First-principles data

Q: What does DD-PBE0 on HSE06 geometries give for a zirconium–oxygen defect pair (Zr$_{La}$–O$_{i}$) in hexagonal lanthana in P$\bar{3}$m1 (charge 0, spin 1/2, about Cs symmetry, nucleus: La with 7 O at 2.37 to 2.72 Å, 2.42 Å from the atom with the most spin) (remark: this charge is never the stable one; the isotropic part lacks core polarization)?
A: The ¹³⁹La isotropic hyperfine coupling constant is 61.6 MHz and the b(¹³⁹La) (A∥ = a$_{iso}$ + 2b) is 21.1 MHz.